Relaxed structures from a DFT study of the gas-phase protolysis Pt(CH3)2(cod) + PH3 → Pt(CH3)(PH2)(cod) + CH4; cod: 1,5-cyclooctadiene

They can include metastable forms and fragments. Learned potentials proposed many of the starting structures.

A free molecule (9 C, 17 H, 1 P and 1 Pt atoms, singlet), relaxed in ωB97X-D3(BJ):
28
pbc="F F F"
Pt 0.443 -0.725 -0.715
C 2.339 -1.513 -0.931
H 2.876 -1.518 0.033
H 2.906 -0.876 -1.632
H 2.357 -2.537 -1.332
C -1.693 -0.494 -0.135
H -2.23 -1.235 -0.737
C -1.309 0.679 -0.765
H -1.536 0.762 -1.832
C -0.967 1.98 -0.055
H -1.301 2.817 -0.686
H -1.551 2.056 0.873
C 0.537 2.147 0.228
H 1.031 2.529 -0.679
H 0.696 2.911 1.01
C 1.242 0.863 0.609
H 2.319 0.851 0.414
C 0.737 -0.136 1.429
H 1.448 -0.885 1.792
C -0.599 -0.082 2.151
H -0.839 0.96 2.403
H -0.497 -0.606 3.114
C -1.749 -0.733 1.359
H -1.714 -1.823 1.511
H -2.724 -0.398 1.756
P -0.137 -2.028 -2.534
H 0.945 -1.808 -3.422
H -1.031 -1.161 -3.225

An intermediate (10 C, 21 H, 1 P and 1 Pt atoms, singlet), relaxed in ωB97X-D3(BJ):
33
pbc="F F F"
Pt -0.028 0.189 -0.996
C 1.135 1.999 -1.028
H 2.113 1.924 -0.53
H 0.578 2.827 -0.565
H 1.317 2.276 -2.077
C -1.378 1.365 -2.045
H -1.131 1.397 -3.115
H -2.4 0.967 -1.939
H -1.357 2.392 -1.653
C -1.419 -0.147 0.853
H -2.409 -0.106 0.393
C -0.746 1.042 1.031
H -1.256 1.96 0.725
C 0.475 1.234 1.905
H 0.156 1.317 2.96
H 0.92 2.204 1.645
C 1.547 0.136 1.768
H 1.371 -0.666 2.501
H 2.524 0.567 2.033
C 1.664 -0.497 0.386
H 2.562 -0.254 -0.187
C 0.967 -1.628 0.002
H 1.372 -2.204 -0.834
C -0.059 -2.349 0.85
H 0.469 -2.989 1.581
H -0.614 -3.036 0.194
C -1.062 -1.435 1.58
H -0.687 -1.176 2.582
H -1.99 -2.002 1.744
P -1.411 -1.58 -1.921
H -0.454 -2.577 -2.254
H 0.715 -0.038 -2.332
H -1.484 -1.111 -3.256
